Calculated properties

interstitial O near the interface of amorphous HfO2 on amorphous Al2O3, 1.7 Å into the amorphous Al2O3 from interface 1, bonded to 2 Al + 1 Hf at charge +2, bonded to 3 Al at charge -2; DFT-HSE06 (remark: one site in one model; a metastable level; includes a wider rearrangement of the stack; its depth differs with its charge; this method missed its lab check); -1/-2 trap level above the valence band edge of amorphous HfO2: 1.66 eV; E_c − E(-1/-2), amorphous HfO2: 3.89 eV; -1/-2 trap level above the valence band edge of amorphous Al2O3: 1.75 eV; E_c − E(-1/-2), amorphous Al2O3: 3.69 eV
missing O atom with N added, near the boundary of amorphous HfO2 on amorphous SiO2, 1.5 Å into the a-SiO2 from interface 1; DFT-HSE06 (remark: one site in one model; a metastable level; this method missed its lab check); +1/0 trap level above the valence band edge of amorphous HfO2: 2.09 eV; 0/-1 trap level above the valence band edge of amorphous HfO2: 1.60 eV